We ran GGA-PBEsol on BaPbSn2O6 (I4mm, #107) and found that its density ρ is 8.113 g/cm^3, its average nearest-neighbor distance ⟨d_NN⟩ is 2.175 Å, its unit-cell edge length a is 5.808 Å, its lattice constant c is 8.226 Å and its mean bond length between the Sn site and its 5 nearest neighbours is 2.053 Å.
We ran GGA-PBEsol on Ge3N4 (germanium nitride) (I-43d, #220) and found that its density ρ is 5.692 g/cm^3, its average nearest-neighbor distance ⟨d_NN⟩ is 1.858 Å, its unit-cell edge length a is 6.837 Å and its shortest interatomic distance involving Ge is 1.858 Å. Experimentally, Ge3N4 (hexagonal) has a density of 5.25 g/cm³ (powder, 298 K).